First-principles data

Si-doped InAs (F-43m, 2.8×10²⁰ cm⁻³, 1.56% of As sites substituted), periodic array of neutral dopants, at the undoped r2SCAN+rVV10 lattice, no spin-orbit coupling by LAK on r²SCAN geometries (remark: the same calculation in HSE06 missed its lab check) -> BM shift (undoped host, RBA, same hole density p) 0.239 eV, optical mass m_opt of the pristine host in the rigid-band approximation (RBA) at equivalent hole doping 0.482 m_e, rigid-band unscreened plasma energy of the pristine host at equal hole density 0.891 eV